At the B3PW91 level, Ga2ZnSSe3 (No. 1) shows a theoretical E_gap of 3.0 eV.

At the DFT-r2SCAN level, IrPt5Ni3 (P31m) shows a mean density of states in a window of roughly ±0.2 eV centred on EF of 0.697 states/eV per atom, a spin polarization ratio near the Fermi energy of -28.56 % and a highest spin magnetic moment among all atomic sites of 1.139 Bohr magnetons.

According to DFT-PBEsol, La2P (No. 58) has a mean density of states in a window of roughly ±0.2 eV centred on EF of 1.172 states/eV per atom, a Hill shear modulus of 14.67 GPa, an E_VRH of 38.73 GPa, a free-carrier plasma energy averaged over all directions of 2.687 eV, an orientation-averaged ρλ product of 19.27 10⁻¹⁶ Ω m² and a Poisson's ratio (Voigt–Reuss–Hill average) of 0.320.

At the TASK level, ZrLi2Cs2Se4 (No. 21) shows a mh* (harmonic average over directions) of 1.262 m0.

According to rSCAN, Si3Ge2Sn (No. 119) (-1.2% strain applied along the [001] axis) has a theoretical Eg^dir of 0.353 eV.

According to DFT (LDA), FeCsF6 (No. 166) has a highest spin magnetic moment among all atomic sites of 2.235 Bohr magnetons.

At the DFT-PBEsol level, Ga2In2SbAs3 (No. 5) shows an enthalpy of formation of -0.2 eV atom⁻¹.

At the DFT-r2SCAN level, PdIrBaO6 (No. 149) ((0001) plane strained biaxially by -1.6%) shows a volume of 15 Å3/atom.

According to AM05, Ti5TaC4Si2 (No. 156) has a theoretical E_gap of 0.0 eV.

At the AM05 level, GaCo2Ti3 (No. 123) shows a theoretical E_gap of 0.0 eV.

According to N12, Pt2PdFe (No. 123) (uniaxial [110] strain of +1.5%, laterally clamped) (remark: without LO-TO splitting) has a highest-frequency Γ mode without LO–TO splitting of 206 cm⁻¹.

At the PET-OMAD-S (machine-learned potential) level, MgRh2Al (P4/mmm) shows a bulk modulus of 161 GPa.

At the DD-r2SCANH level, BiSbTe5 (No. 8) (-2% strain applied along the [010] axis) shows a theoretical E_gap of 0.9 eV.

At the DFT-r2SCAN level, SC16 GaAs ((111) plane strained biaxially by +1.5%) shows an elastic strain energy of 4.311 meV/atom and a mean in-plane stress (negative in compression) of 2.155 GPa.

According to AM05, AlAgTe2 (No. 156) has a lowest zone-centre optic mode frequency (negative when imaginary) of 57.91 cm⁻¹.

According to DFT (LDA), Zn2Cd3Se2Te3 (No. 44) ((010) plane strained biaxially by +1%) has an elastic strain energy of 1.562 meV/atom and a mean in-plane stress (negative in compression) of 0.867 GPa.